Calculations on Si-site In near the a-SiO2/a-InGaZnO4 interface (distance to interface 1 = 2.1 Å, in a-SiO2, O coordination number 4) with r2SCAN (remark: one site in one model; includes a wider rearrangement of the stack; involves a charge at which the stack's own anions bond to each other; not converged with the cell's size; its depth differs with its charge; the same calculation in HSE06 missed its lab check) yield an effective electron correlation energy, U_eff, of the defect in charge state 0 of -0.01 eV.